Computed values

crystal  symmetry  case  functional  remark  result
C₄SiTi₂W  Pm  -  r2SCAN+SOC  -  calculated energy gap 0.00 eV
HgTe₄Zn₃  Cm  (010) face, thickness t = 10.9 Å  r2SCAN  -  calculated energy gap 1.62 eV
CuMgY  P-62m  substitutional Lu on the Y site (Lu_Y), 16.7% Lu doping  r2SCAN  -  density of states within about 0.4 eV of the Fermi energy 0.764 states/eV per atom
As₄MoTa  P2/m  -  r2SCAN  -  Ta–neighbour distance averaged over the 11 closest atoms 2.845 Å
YSc2InN4  Pmmm  neutral Ar interstitial, 32-atom cell, from the pure elements  PBEsol  -  E_f 9.22 eV
WMo2VS8  P3m1  -  PBEsol+DMFT  -  largest paramagnetic-state d-shell local moment at long times 0.532 Bohr magnetons; instantaneous d-shell moment (maximum over sites) 1.832 Bohr magnetons
MoTiV₂  Fm-3m  -  HSEsol  -  calculated energy gap 0.00 eV
GdLa₂O₃  P-3m1  (10-10) face, thickness t = 9.2 Å  HSE06  -  electron work function 3.12 eV
wurtzite-stannite Cu₂MgS₄Si  -  substitutional Ni on the Mg site (Ni_Mg), 1 of 4 replaced  PBEsol  -  net spin magnetisation per cell 1.972 Bohr magnetons; maximum site-projected spin moment 0.951 Bohr magnetons
PdS₈Ti₄  I-4m2  -  PBEsol  -  longitudinal sound speed in the polycrystalline material 5.312 km s⁻¹; speed of sound (shear waves, polycrystal) 2.397 km s⁻¹; elastic-constant Debye temperature TD 303.7 K
Au₅GeZn₄  P4/mmm  neutral Au vacancy defect (v_Au) (site 1 of 3), 40 atoms per supercell, pure elements as reference  vdW-DF2  doubtful: it includes the strain energy of another functional's geometry  E_f -1.11 eV
AlMo₂W  Fm-3m  substitutional Hg on the Al site (Hg_Al), 25% Hg doping  PBEsol  -  density of states within about 0.4 eV of the Fermi energy 0.786 states/eV per atom
Au₅Ca₆Pd  Cmmm  (010) face, thickness t = 7.5 Å  PBEsol  doubtful  density of states within about 0.2 eV of the Fermi energy 0.542 states/eV per atom
SZn  P3m1  substitutional Ti on the Zn site (Ti_Zn) (site 3 of 8), 1 of 24 replaced  PBEsol+DMFT  -  largest paramagnetic-state d-shell local moment at long times 1.905 Bohr magnetons; instantaneous d-shell moment (maximum over sites) 2.089 Bohr magnetons
AgBaZn₂  R3m  (11-20) face, thickness t = 9.0 Å  LDA  -  electron work function 3.24 eV
La₃NiSi₃  Imm2  -  r2SCAN  -  a-axis lattice constant 4.091 Å; cell length b 4.410 Å; lattice constant c 18.27 Å; mass per unit volume 5.638 g/cm3; mean NN distance 2.675 Å; shortest interatomic distance 2.268 Å
ZnSiO3  Ibam  -  DD-r2SCANH  -  calculated widest band gap in the vicinity of the Fermi level 7.771 eV; calculated occupied-unoccupied gap 7.771 eV
As₄Ga₂In₅P₃  Cm  -  r2SCAN  -  a-axis lattice constant 7.218 Å; cell length b 4.167 Å; lattice constant c 24.03 Å
beta1-Cu3Al  Fm-3m  Sb substituting for Al, 1 in 8  r2SCAN  -  a-axis lattice constant 5.828 Å; average bond length at the dopant site (8 nearest neighbors) 2.602 Å; relative change in volume per atom 2.394 %
Sr3Pt4Zn4  Immm  neutral Zn-on-Pt antisite (3-fold site), 33-atom cell, from the pure elements  r2SCAN+SOC  doubtful: it includes the strain energy of another functional's geometry  E_f 0.93 eV
CuMg₂Sc  I4/mmm  (100) face, thickness t = 8.9 Å  r2SCAN  -  electron work function 3.47 eV
F₆GaNa₃  R-3  substitutional Ge on the Ga site (Ge_Ga), 1 of 4 replaced  r2SCAN  -  net spin magnetisation per cell 1 Bohr magnetons; maximum site-projected spin moment 0.258 Bohr magnetons
Ag₂Al₄Ni  I4mm  (100) face, thickness t = 7.1 Å  HSEsol  -  calculated energy gap 0.00 eV
As₂Sb₂Te₃  Pm  -  r2SCAN+D3(BJ)  doubtful: it includes the strain energy of another functional's geometry  mixing energy relative to Sb₄Te₃ and As₄Te₃ in the R-3m structure 4.769 meV atom⁻¹
Ga₃LaRh  I4mm  neutral antisite Rh on the Ga sublattice (Rh_Ga) (5-fold site), supercell of 25 atoms  r2SCAN  -  density of states within about 0.4 eV of the Fermi energy 0.546 states/eV per atom
Cu₂Hf₄LaN₈Y  Amm2  -  r2SCAN  -  hole effective mass (harmonic mean over directions) 0.606 m₀; polycrystalline shear modulus in the Voigt-Reuss-Hill approximation 123.8 GPa; aggregate Young's modulus Y (VRH) 310.0 GPa; mixing energy relative to LaCuHf₂N₄ and YCuHf₂N₄ in the Cmcm structure 3.704 meV atom⁻¹; ν_VRH 0.252; longitudinal sound speed in the polycrystalline material 6.130 km s⁻¹
LaNi₂Zn₅  -  (010)-oriented film, roughly 7 angstroms thick, using the ordered phase's crystallographic axes, outermost zinc atoms replaced by cadmium  optB88-vdW  -  electron work function 3.87 eV
PbSeSnTe  Pmm2  neutral Sn vacancy defect (v_Sn) (next to 4 Se and 2 Te), 32 atoms per supercell, pure elements as reference  LAK  doubtful: it includes the strain energy of another functional's geometry  E_f 0.57 eV
CdPbSe₂  R3m  substitutional P on the Se site (P_Se) (3-fold site), 1 of 14 replaced  r2SCAN+rVV10  -  net spin magnetisation per cell 1 Bohr magnetons; maximum site-projected spin moment 0.415 Bohr magnetons
HfNb₂Se₆  -  substitutional Ta on the Nb site (Ta_Nb) in a sheet, 1 of 6 replaced  vdW-DF3-opt2  doubtful: the cells may differ in a second way, such as a distortion that only some of them made, so their differences needn't come from the stated change  density of states within about 0.4 eV of the Fermi energy 0.362 states/eV per atom
AsHSr  R3m  neutral O at an interstitial site (Oᵢ), 48 atoms per supercell, pure elements as reference  r2SCAN  -  E_f -2.24 eV
Al₃Cu₃Ir₂  P3m1  (11-20) face, thickness t = 10.4 Å  LDA  -  density of states within about 0.2 eV of the Fermi energy 0.421 states/eV per atom